Calculated properties

crystal & symmetry & case & method & remark & 300 K thermal resistivity rise due to defects [m K/kW] \\
\hline
beta-Si3N4 & P63/m & H on N's site, 2c (on the threefold axis) N site, charge -2, H relaxed off the site, like an interstitial beside a vacancy, no free-carrier scattering, 1e20 defects/cm³, averaged over directions & PBEsol (partly with r²SCAN force constants) + T-matrix and Boltzmann transport & the same calculation in r2SCAN missed its lab check on dopants that give free carriers; the defect's scattering is probably a little low; this method makes the pure crystal's conductivity far too high; rough, as an atom is too loosely held to be harmonic & 6.7 \\